DFT results

With optB86b-vdW, we obtain for a neutral aluminum monovacancy (site 5 of 5) in Al₅NAs₄ (Cm, #8) (50-atom cell) a calculated largest E_g near the Fermi energy of 0.795 eV and a calculated HOMO-LUMO gap of 0.000 eV.